{"compound": "Ti2TaVSi4", "space_group": "Pmmm, No. 47", "method": "DFT-PBEsol", "remark": "without LO-TO splitting", "top optical phonon [cm⁻¹]": 414}